Calculated properties

At the ωB97X-D3(BJ) level, the gas-phase ligand-exchange reaction Zn(CH3)2 + SiH3N(CH3)2 → Zn(N(CH3)2)(CH3) + SiH3CH3 shows a Zn-N distance (new bond in the first product) of 1.82 Å, a Zn-N Mayer bond order (new bond in the first product) of 0.97, a Hirshfeld charge on the Zn in the first product of 0.50 e, a Si-C distance (new bond in the second product) of 1.87 Å, a Si-C Mayer bond order (new bond in the second product) of 1.10 and a Hirshfeld charge on the Si in the second product of 0.31 e.